{"formula": "Al3Ga2InN6", "sg": "P3m1", "case": "(0001) in-plane biaxial strain of -1.5%", "xc": "GGA-PBEsol", "lowest optical phonon at the zone centre (negative if imaginary) [cm⁻¹]": 69.20}
{"formula": "NiAs-type titanium(II) telluride", "case": "at 3 GPa", "xc": "rSCAN", "density of states within about 0.2 eV of the Fermi level [states/eV per atom]": 0.646, "mean Fermi velocity [10⁵ m/s]": 2.165}
{"formula": "CoFeGeRu", "sg": "P3m1", "case": "P3m1 ordering, 67% unlike pairs", "xc": "LDA", "remark": "doubtful: it includes the strain energy of another functional's geometry", "energy relative to the P3m1 order with 33% unlike pairs [meV/atom]": -0.924}
{"formula": "elemental nitrogen", "sg": "Immm", "case": "at 3 GPa", "xc": "TASK", "median energy of the optical transitions [eV]": 12.36}